freestanding (010)-oriented Hf₀.₅Zr₀.₅O₂ thin film 5 cation layers thick, cut from the ferroelectric orthorhombic Pca2_1 phase, adsorbate-free, polar along c, Hf and Zr ordered in alternate layers by r2SCAN+rVV10 (remark: not checked against measurements; it may have no barrier to the lower form; only metastable) -> surface stress along the cell's 5.06 Å edge (positive if tensile) 0.41 N/m, surface stress perpendicular to the cell's 5.06 Å edge (positive if tensile) 3.71 N/m, magnitude of the shear surface stress along the cell's 5.06 Å edge 3.16 N/m